{"compound": "pristine Ru(0001)", "system": "band of the rock of CH3 bonded to C (4 modes per cell) at the reacting site after the step ZnEt* → Zn* + Et* (earlier: ZnEt2 dissociates at its bond to Et), 1.0 nm² per periodic cell", "method": "rev-vdW-DF2", "remark": "such values missed their lab check in r2SCAN+rVV10; the product may have lower forms", "intensity-weighted mean harmonic frequency [1/cm]": 974}
{"compound": "hydroxylated wurtzite ZnO(0001) (5.6 bridging OH/nm²)", "system": "surface Zn atom (bonded to 4 O; 1.3 Å below the adsorbate-free surface's top heavy atom; Zn-O 1.98 to 2.10 Å) beside the adsorbed product of the step OH* + AcOH → OAc* + H2O, θ = 0.92 nm⁻²", "method": "HSE06 ΔSCF on r2SCAN+rVV10 geometries", "remark": "the slab has an unscreened polarization field; the slab's own field lowers the top's lines by roughly 0.2 eV against the substrate's; its calibration, in a metal, may not carry over; the product may have lower forms", "binding energy Eb of the zinc 2p3/2 level with respect to the vacuum level of the surface without adsorbates (calibrated to one measured line) [eV]": 1024.90}